compound	system	method	remark	isotropic ²⁹Si hyperfine coupling a [MHz]	axial ²⁹Si hyperfine coupling b (A∥ = a + 2b) [MHz]
diamond cubic Si	In-vacancy complex, charge -2, spin 1/2, about C2h symmetry, nucleus: Si with 3 Si at 2.34 to 2.39 Å and 1 In at 2.83 Å, with the most spin, mean of 4 alike	PBEsol on HSE06 geometries	the isotropic part lacks core polarization	-125	-12.1
4H-SiC	H in an interstitial position next to Cl at the C position, 4H polytype, charge -1, spin 1/2, on the hexagonal site of C, about C1 symmetry, nucleus: Si with 3 C at 1.83 to 1.84 Å, 1 Cl at 2.47 Å and 2 Si at 2.64 Å, with the most spin	HSE06 hybrid DFT	the isotropic part lacks core polarization	-103	-43.6